Computed values

We ran PBEsol on HSE06 geometries on interstitial Y in diamond cubic Si (Fd-3m) (charge +2, spin 1/2, about C3v symmetry, nucleus: Si with 4 Si at 2.35 to 2.36 Å, 6.11 Å from the atom with the most spin, mean of 6 alike) and found that its local spin population from Voronoi analysis is 0.007 electrons.